Calculated properties

Calculations on an As dopant on a Te site (site 5 of 5) in ordered Hf0.2Ti0.8Te2 in P-3m1, trigonal (1 of 30 replaced) with rVV10 yield a substitution energy of 0.6 eV.

Calculations on a neutral P antisite on the Sb site (site 2 of 2) in In4P2AsSb in Cm, monoclinic (relative to the pure elements, supercell of 32 atoms) with SevenNet-0 (machine-learned potential) yield a formation energy of -0.2 eV.